At the HSE06 on r2SCAN geometries level, an O atom (bonded to 2 In and 1 Ga at 1.88 to 2.24 Å) in amorphous InGaZnO4 quenched at 270 K/ps (defect-free, melt-quenched sample 1) (remark: such values missed their lab check; a learned potential made the glass; the sign means little, as η is near 1) shows a ¹⁷O NMR quadrupolar coupling parameter C_Q of -2.92 MHz.

According to transition-state theory on RPBE//r2SCAN+rVV10, the reaction O-SiHCl2* + NH2 → O-SiCl2* + NH3 (hydrogen abstraction by a radical; following O-H* + SiHCl3 → O-SiHCl2* + HCl; the grafted Si is bonded to one O of the surface) on α-cristobalite SiO2(101) with 4.9 single silanols per nm² (1.63 nm² cell) (remark: not checked against measurements; depends by tenths of an eV on whether the radical is hydrogen-bonded; depends on whether the radical takes a hydrogen bond) has a log10 of the reaction rate per free site (s⁻¹) from the gas phase at 1 Torr and 100 °C of 2.4, a log10 of the reaction rate per free site (s⁻¹) from the gas phase at 1 Torr and 200 °C of 2.7, a log10 of the reaction rate per free site (s⁻¹) from the gas phase at 1 Torr and 300 °C of 3.0 and a log10 of the reaction rate per free site (s⁻¹) from the gas phase at 1 Torr and 400 °C of 3.1.